{"formula": "B migration in the +1 charge state along the Si⁰-Si²⁺-O path at the Si(110)/SiO2 interface (model E, entry 21, Si-Si bond length 2.37 Å, Si-O-Si bond angle 134°)", "xc": "r2SCAN (VASP, relaxed, arrangements: 3)", "E_form vs. the atom in crystalline Si and a host of equal charge [eV]": 1.37}